{"compound": "Cl9Tl3W2", "space_group": "P63/mmc", "method": "HSE06 hybrid DFT", "sizes of the largest moments within atomic spheres (W) [μB]": 1.59}
{"compound": "Ni3O8", "space_group": "R-3", "method": "HSE06 hybrid DFT", "sizes of the largest moments within atomic spheres (Ni) [μB]": 1.73, "sizes of the largest moments within atomic spheres (O) [μB]": 0.23}
{"compound": "CaCoH4", "space_group": "Cmcm", "method": "HSE06 hybrid DFT", "sizes of the largest moments within atomic spheres (Co) [μB]": 0.92}
{"compound": "ClCs2O2", "space_group": "C2/m", "method": "HSE06 hybrid DFT", "sizes of the largest moments within atomic spheres (O) [μB]": 0.31}
{"compound": "Cl2Cu3O2", "space_group": "P-1", "method": "HSE06 hybrid DFT", "sizes of the largest moments within atomic spheres (Cu) [μB]": 0.70}
{"compound": "IMo3Se3", "space_group": "R-3", "method": "HSE06 hybrid DFT", "sizes of the largest moments within atomic spheres (Mo) [μB]": 0.17}
{"compound": "MgNiO4Pd", "space_group": "Imma", "method": "HSE06 hybrid DFT", "sizes of the largest moments within atomic spheres (Ni) [μB]": 1.71}
{"compound": "MnO12Sr4Ti3", "space_group": "Im-3m", "method": "HSE06 hybrid DFT", "sizes of the largest moments within atomic spheres (Mn) [μB]": 2.60}
{"compound": "Fe2O14P4Ra", "space_group": "P-1", "method": "HSE06 hybrid DFT", "sizes of the largest moments within atomic spheres (Fe) [μB]": 4.10}
{"compound": "HfO9Sr3V2", "space_group": "C2", "method": "HSE06 hybrid DFT", "sizes of the largest moments within atomic spheres (V) [μB]": 0.75}
{"compound": "Ba6Br3RhS2", "space_group": "C2/m", "method": "HSE06 hybrid DFT", "sizes of the largest moments within atomic spheres (Rh) [μB]": 0.12}
{"compound": "F6Ni2Sr", "space_group": "P-31m", "method": "HSE06 hybrid DFT", "sizes of the largest moments within atomic spheres (Ni) [μB]": 1.76}
{"compound": "U2(PO4)3", "space_group": "Cc", "method": "HSE06 hybrid DFT", "sizes of the largest moments within atomic spheres (U) [μB]": 1.68}
{"compound": "CrCu2FeO4", "space_group": "P-3m1", "method": "HSE06 hybrid DFT", "sizes of the largest moments within atomic spheres (Fe) [μB]": 4.05, "sizes of the largest moments within atomic spheres (Cr) [μB]": 2.50, "sizes of the largest moments within atomic spheres (O) [μB]": 0.28}
{"compound": "AlF6FeTl", "space_group": "C2", "method": "HSE06 hybrid DFT", "sizes of the largest moments within atomic spheres (Fe) [μB]": 3.51}
{"compound": "AgBr2Se6", "space_group": "P-1", "method": "HSE06 hybrid DFT", "sizes of the largest moments within atomic spheres (Ag) [μB]": 0.24, "sizes of the largest moments within atomic spheres (Br) [μB]": 0.11, "sizes of the largest moments within atomic spheres (Se) [μB]": 0.10}